Calculated properties

Rh(cod)(Cp)* → Rh(cyclo[CCHCHCHCH])(cod)* + H* on Rh(100) (cod: 1,5-cyclooctadiene) was studied in rev-vdW-DF2, where its transition-state C–H bond length for the bond being broken equals 1.61 Å, its magnitude of the imaginary frequency at the transition state in the rigid-slab approximation equals 809 cm^-1, its net Bader charge of the adsorbate at the transition state equals -0.05 e and its zero-point energy correction to the forward activation energy equals -0.16 eV.

Within rev-vdW-DF2, the loss of one H atom from adsorbed HCHO to the Ir(111) surface, leaving HCO* and H*, at a PF3 precoverage of 2.9 per nm² (in-plane cell area 1.03 nm²) (remark: the saddle is mainly another motion than the bond's breaking) is found to have a transition-state C–H bond length for the bond being broken of 1.15 Å, a magnitude of the imaginary frequency at the transition state in the rigid-slab approximation of 157 cm^-1, a net Bader charge of the adsorbate at the transition state of -0.40 e and a zero-point energy correction to the forward activation energy of -0.07 eV.

Within rev-vdW-DF2, the loss of one H atom from adsorbed (CH3)3CNH2 to the Ru(0001) surface, leaving CH3C(CH2)(CH3)NH2* and H*, at a CH2CHCH2 precoverage of 2.9 per nm² (in-plane cell area 1.02 nm²) is found to have a transition-state C–H bond length for the bond being broken of 1.52 Å, a magnitude of the imaginary frequency at the transition state in the rigid-slab approximation of 970 cm^-1, a net Bader charge of the adsorbate at the transition state of -0.10 e and a zero-point energy correction to the forward activation energy of -0.14 eV.